Calculated properties

| Formula | Space group | Case | Method | Remark | Harmonic mean of the directional hole effective masses [m0] |
|---|---|---|---|---|---|
| Hf2ZrS4Se2 | Cm | isolated sheet, number of layers: 1 | r2SCAN+D3(BJ) | - | 0.240 |
| SnZrO3 | R-3 | sheet, 3 layers | DFT (r2SCAN) | - | 0.598 |
| Al4Se5S | Cm | - | LMBJ | - | 0.837 |
| NaHF2 | Pnnm | - | DFT (r2SCAN) | doubtful | 7.018 |